TASK run on RhIr2Te6 (C2/m, monoclinic), Bi at the Te position (BiTe) (next to 3 Ir), 2.78% Bi substitution finished: DOS within ~0.4 eV of E_F = 0.246 states/eV per atom
DFT (PBEsol) run on Li2AgAsSe2S2 (Fmm2, orthorhombic) finished: calculated bandgap energy = 0.97 eV
BEEF-vdW run on MnCoPt2Ni2 (P2/m, monoclinic) finished: calculated bandgap energy = 0.00 eV
r2SCAN+rVV10 run on Ti2FeRh5B2 (P4/mbm, tetragonal), neutral Ti-site vacancy (VTi), 40-atom simulation cell (remark: doubtful) finished: spin polarization near the Fermi level = -6.14 %, total spin moment m_s of the cell = 20.6 μ_B
mTASK run on In4Al4AsP5Sb2 (P1, triclinic) finished: hole eff. mass (directional harmonic avg.) = 0.256 m0
DFT (PBEsol) run on InAl2As3 (Pmn21, orthorhombic), (100) surface plane, film 8.2 angstroms in thickness finished: ionization energy = 5.28 eV
DFT (r2SCAN) run on chalcopyrite CuInSe2 (I-42d) finished: lattice constant a = 5.809 Å, lattice parameter c = 11.66 Å; vs expt.: a = 5.8, c = 11.5 Å (chalcopyrite)
DFT (PBEsol) run on ScZr2Co (Pnma, orthorhombic), (100) surface plane, film 6.2 angstroms in thickness finished: work function = 3.59 eV
DFT (PBEsol) run on BaAg2SnSe3Te (P1, triclinic) finished: lattice constant a = 6.616 Å, unit-cell parameter b = 6.618 Å, lattice parameter c = 6.750 Å
DFT (PBEsol) run on Ga3BN2P2 (P3m1, trigonal) finished: frequency of the lowest Γ-point optical mode (negative values denote imaginary frequencies) = 68.72 cm⁻¹
r2SCAN+rVV10+SOC run on NiV2Se6 (C2/m), Sn substituting for V, 1 in 6 (remark: doubtful: it includes the strain energy of another functional's geometry) finished: substitution energy E_sub = 2.92 eV
MACE-MPA-0 (machine-learned potential) run on Ba3SrIr2O9 (P-3m1, trigonal) finished: Hill-averaged shear modulus G_H = 42.58 GPa, Hill Young's modulus E_H = 108.3 GPa, elastic constant C11 = 141.6 GPa, elastic constant C12 = 55.66 GPa, elastic constant C13 = 53.00 GPa, elastic constant C33 = 110.4 GPa
HSE06@PBE run on KCNS, (010)-oriented slab, approximately 13 Å thick, with O on the outermost S sites finished: ionization energy = 6.39 eV
DFT (r2SCAN) run on MgRhCo2C (P4/mmm, tetragonal), neutral Rh-site vacancy (VRh), pure-element reservoirs, 30-atom supercell (remark: doubtful) finished: ΔE_f = 1.39 eV
DFT (r2SCAN) run on Rb2Al2As2O (P-1, triclinic) finished: m_e* = 0.36 m0
hybrid DFT (HSE06) run on Rb2LiVS4 (Fddd, orthorhombic), (010) surface plane, film 16.3 angstroms in thickness finished: ionization energy = 5.64 eV